Computed values

Calculations on a sheet of ZrHfP2Cl2 with DFT (LDA) yield a calculated direct gap E$_g$,dir of 2.074 eV.
With HSE06@PBE, we obtain for ordered GaP$_{0.375}$As$_{0.625}$ in P2 (-1.5% uniaxial strain parallel to [100]) a calculated direct gap E$_g$,dir of 1.748 eV.
With PBE0@PBE, we obtain for SnZnO2 in P4mm a calculated direct gap E$_g$,dir of 3.274 eV.
In the lab, Sn3N4 (γ, spinel, Fd-3m) at ambient pressure shows a band gap of 1.55 eV. With DFT-PBE, we obtain for tin nitride in P6$_3$/m (external pressure of 20 GPa) a calculated direct gap E$_g$,dir of 0.868 eV.
With DFT-HSE06, we obtain for a sheet of indium monosulfide (under an in-plane biaxial strain of +2.4%) a calculated direct gap E$_g$,dir of 2.553 eV.
With HSE06@PBE, we obtain for LiInBr$_2$I$_2$ in P2/m (under biaxial strain of -1% in the (100) plane) a calculated direct gap E$_g$,dir of 2.515 eV.
Calculations on BaSrNI in R3m with HSE06@PBE yield a calculated direct gap E$_g$,dir of 2.596 eV.
Calculations on Mg$_2$Cd$_2$O$_3$S in P4/mmm with LDA (VWN) (remark: doubtful: the gap is so narrow that the bands may be crossed or inverted) yield a calculated direct gap E$_g$,dir of 1.500 eV.
With DFT-PBE, we obtain for cubic lead titanate (external pressure of 7.5 GPa) a calculated direct gap E$_g$,dir of 1.598 eV.
Calculations on orthorhombic La$_2$TiO$_5$ with DFT-PBEsol yield a calculated direct gap E$_g$,dir of 3.560 eV.
Calculations on In$_2$GaAlN$_4$ in Fmm2 with LAK yield a calculated direct gap E$_g$,dir of 1.419 eV.
With DFT-r2SCAN, we obtain for Y$_2$SiGeO$_7$ in Cm (-1% uniaxial strain parallel to [010]) a calculated direct gap E$_g$,dir of 5.124 eV.